Simulation summary

r²SCAN+rVV10 gives Nb (100)/NaF (100) (remark: this method failed a lab check: work of separation) a work of separation (WoS) of 0.928 J m⁻².
r²SCAN+rVV10 with HSE06 band edges gives a TiAlN2 (110) [rock salt (100)] contact to Li3PO4 (101), fit 2 (remark: this method failed a lab check: a barrier's change between two metals on one substrate) a barrier height ΦBn of 2.17 eV and a barrier height ΦBp of 5.79 eV.
r²SCAN+rVV10 predicts that the 2D heterostructure LaOCl/WSe2 has an adhesion energy of 13.1 meV/Å², an interlayer separation of 3.40 Å and an interfacial dipole of -0.0726 eV.
r²SCAN+rVV10 predicts that Cu2GeTe3 (101)/hexagonal MoTe2 (0001) (remark: this method failed a lab check: work of separation) has a work of separation (WoS) of 0.471 J m⁻².
r²SCAN+rVV10 gives Li (110)/VB2 (10-11) a work of separation (WoS) of 2.35 J m⁻², a minimum distance across the interface d_min of 2.21 Å and a contact potential difference of -1.40 eV.
r²SCAN+rVV10 gives Mg (0001)/RuGa2 (001) a minimum distance across the interface d_min of 2.66 Å and an interfacial dipole of -0.535 eV.
r²SCAN+rVV10 with HSE06 band edges predicts that a CdTe (110)/CuInS2 (110) heterostructure has a VBO (CdTe relative to CuInS2) of -0.0888 eV and a CBO (CdTe relative to CuInS2) of 0.0142 eV.
r²SCAN+rVV10 with HSE06 band edges gives a TiRu (100) contact to AlInAs2 (100) [zincblende (110)], fit 3 (remark: this method failed a lab check: a barrier's change between two metals on one substrate) a barrier height ΦBn of 0.635 eV and a barrier height ΦBp of 0.763 eV.